Calculated properties

Al<sub>2</sub>TaC<sub>2</sub> (C2/m) (chemically ordered, C2/m) was studied in HSE06, where its theoretical energy gap equals 0.00 eV.
Within HSE06, HfZrCu<sub>2</sub>Ga<sub>2</sub> (P-6m2) (P-6m2 site ordering, fraction of unlike pairs = 50%) is found to have a theoretical energy gap of 0.00 eV.
CaMgIn<sub>2</sub>Al (I-4m2) was studied in HSE06, where its theoretical energy gap equals 0.00 eV.
Ti4CoAl3 (Cm) was studied in PBEsol+DMFT, where its theoretical energy gap equals 0.00 eV.
C<sub>28</sub>H<sub>24</sub>N<sub>2</sub>O<sub>4</sub>S<sub>4</sub> (P-1) was studied in HSEsol, where its theoretical energy gap equals 1.76 eV.
SbGa<sub>3</sub>Se<sub>4</sub>Te<sub>2</sub> (Cm) was studied in HSE06, where its theoretical energy gap equals 1.37 eV.
Within rev-vdW-DF2, CuCN (R3m) is found to have a theoretical energy gap of 2.42 eV.
ZrSi6C3Ge4 (Cm) was studied in PBEsol, where its theoretical energy gap equals 0.00 eV.
Within DD-r²SCANH, SrTlO6I (P312) (-1% uniaxial strain along [1-100]) is found to have a theoretical energy gap of 4.58 eV.
Within RS-DDH, C<sub>5</sub>H<sub>4</sub>F<sub>2</sub>OS<sub>2</sub> (C2/c) (+1% equibiaxial strain in (100)) is found to have a theoretical energy gap of 6.40 eV.
Within PBEsol, Pd<sub>2</sub>Si<sub>3</sub> (P6<sub>3</sub>/mmc) is found to have a theoretical energy gap of 0.00 eV.
Ir<sub>4</sub>Rh<sub>5</sub>Ni (P4/mmm) (-1% strain applied along the [001] axis) was studied in mBEEF, where its theoretical energy gap equals 0.00 eV.
Within PBEsol+D3(BJ), Cd3Hg5Te8 (R3m) is found to have a theoretical energy gap of 0.00 eV.
Within HSE06, BaSr<sub>2</sub>Mg<sub>3</sub>O<sub>6</sub> (C2) is found to have a theoretical energy gap of 4.62 eV.
In<sub>3</sub>AlP<sub>2</sub>Sb<sub>2</sub> (P-4m2) was studied in r2SCAN, where its theoretical energy gap equals 0.53 eV.
Within HSE06, TaAgZn6 (P4/mmm) is found to have a theoretical energy gap of 0.00 eV.
C<sub>24</sub>H<sub>18</sub>N<sub>6</sub> (P-1) was studied in HSE06+D3(BJ), where its theoretical energy gap equals 0.47 eV.
CrFeCo<sub>4</sub>Al<sub>2</sub> (R-3m) was studied in HSE06, where its theoretical energy gap equals 0.00 eV.
Within LDA, beta-MoGe<sub>2</sub> (I4/mmm) is found to have a theoretical energy gap of 0.00 eV. Measurements on MoGe2 (phase not stated) find a band gap of 0 eV (metallic, no gap).
IrN2 (P21/c) (-2.25% biaxial strain in the (100) plane, other dimensions held) was studied in HSE06, where its theoretical energy gap equals 1.16 eV.
LiBa<sub>4</sub>Nb<sub>3</sub>O<sub>12</sub> (Im-3m) was studied in DD-r²SCANH, where its theoretical energy gap equals 4.58 eV.
15R-ZnS was studied in PBEsol, where its theoretical energy gap equals 2.11 eV. Experiment gives ZnS (sphalerite, F-43m) a band gap of 3.67 eV.
Ca2PtAu (Amm2) (+1.2% uniaxial strain along [100]) was studied in WC, where its theoretical energy gap equals 0.00 eV.
Within HSE06, In<sub>5</sub>GaP<sub>3</sub>Sb<sub>3</sub> (Pmm2) is found to have a theoretical energy gap of 0.35 eV.